Crystal & System & Theory & Remark & Principal ²⁹Si hyperfine value (smallest in size) [MHz] & Principal ²⁹Si hyperfine value (middle in size) [MHz] & Principal ²⁹Si hyperfine value (largest in size) [MHz] \\
\hline
Si & substitutional Au, charge 0, spin 1/2, about C1 symmetry, nucleus: Si with 3 Si at 2.30 to 2.36 Å and 1 Au at 2.38 Å, 3.95 Å from the atom with the most spin & HSE06 hybrid DFT & not the lowest state that a search found; the ground state is unsure; rough, as it's sensitive to the k-mesh; the isotropic part lacks core polarization & -6.97 & -9.47 & -27.7 \\